First-principles data

Ti8Si (I4/mmm, No. 139) by r²SCAN => ρ_calc 4.60 g/cc, decomposition energy (negative if stable) 78 meV atom⁻¹, cohesive energy 4.83 eV atom⁻¹, DOS at the Fermi level 1.28 per eV per atom
Nb3As2Te (P-6m2, No. 187) by r²SCAN => ρ_calc 8.14 g/cc, decomposition energy (negative if stable) 117 meV atom⁻¹, cohesive energy 5.14 eV atom⁻¹, DOS at the Fermi level 0.47 per eV per atom
Ba2In2O4(O2) (Amm2) by r²SCAN => ρ_calc 6.43 g/cc, decomposition energy (negative if stable) 125 meV atom⁻¹, cohesive energy 4.61 eV atom⁻¹
C8H8Br (C222) by r2SCAN+rVV10 => ρ_calc 1.63 g/cc, decomposition energy (negative if stable) 208 meV atom⁻¹, cohesive energy 4.77 eV atom⁻¹, DOS at the Fermi level 0.07 per eV per atom